Simulation summary

Q: What does r²SCAN give for CsCl-type RuAl (-1.5% equibiaxial strain in (110))?
A: The density of states within about 0.2 eV of the Fermi level is 0.735 states/eV per atom, the mean Fermi velocity is 5.921 10⁵ m/s, the energy relative to the unstrained cell is 8.277 meV/atom and the mean in-plane stress, positive in tension is -6.914 GPa.